DFT results

HSE06 predicts that a Hf-on-Si substitution in beta-trisilicon tetranitride (charge -1, spin 1/2, about Cs symmetry, nucleus: Si with 4 N at 1.67 to 1.74 Å, 3.24 Å from the atom with the most spin) (remark: the isotropic part lacks core polarization) has an isotropic ²⁹Si hyperfine coupling a of -13.8 MHz and an axial ²⁹Si hyperfine coupling b (A∥ = a + 2b) of -1.02 MHz. DD-PBE0 on HSE06 geometries predicts that substitutional As paired with substitutional Zn in Si (elemental silicon) (charge +1, spin 1, about C3v symmetry, nucleus: Si with 4 Si at 2.33 to 2.36 Å, 3.86 Å from the atom with the most spin, mean of 3 alike) (remark: the ground state is unsure; probably depends on the cell's size; the isotropic part lacks core polarization) has an isotropic ²⁹Si hyperfine coupling a of 2.15 MHz and an axial ²⁹Si hyperfine coupling b (A∥ = a + 2b) of -0.80 MHz. DD-PBE0 on HSE06 geometries gives the C self-interstitial in 3C-carborundum (3C polytype, charge +1, spin 1/2, about D2 symmetry, nucleus: Si with 4 C at 1.83 to 1.87 Å, 1.83 Å from the atom with the most spin, mean of 4 alike) (remark: the isotropic part lacks core polarization) an isotropic ²⁹Si hyperfine coupling a of -50.5 MHz and an axial ²⁹Si hyperfine coupling b (A∥ = a + 2b) of -5.13 MHz. HSE06 predicts that a B-on-Si substitution paired with a Mg-on-Si substitution in low quartz (silicon(IV) oxide) (charge 0, spin 1/2, about C1 symmetry, nucleus: Si with 4 O at 1.59 to 1.72 Å, 2.43 Å from the atom with the most spin) (remark: the isotropic part lacks core polarization) has an isotropic ²⁹Si hyperfine coupling a of 12.2 MHz and an axial ²⁹Si hyperfine coupling b (A∥ = a + 2b) of -0.65 MHz.